Calculated properties

Compound & System & Functional & Remark & log10(θ) at adsorption-desorption equilibrium for the intact molecule, 250 °C, reactions ignored \\
\hline
amorphous SiO$_2$ surface with an OH density of 4.1 nm⁻² & NH3 adsorbed on a full inhibitor layer of (dimethylamino)trimethylsilane (bound by SiMe3(NMe2) + H* → SiC3H9* + C2H7N; 2.8 per nm²), 1.45 nm² cell, gas at 10 Pa & transition-state theory on HSE06-D3(BJ)//r²SCAN+rVV10 & r2SCAN+rVV10 missed its lab check on layers' densities and losses; one patch of a glass that a learned potential made; the slab has a lower form & -8.2 \\
clean ruthenium (0001) surface & iodoethane adsorbed, 1.01 nm² cell, gas at 10 Pa & transition-state theory on r²SCAN+rVV10 & - & 0.0 \\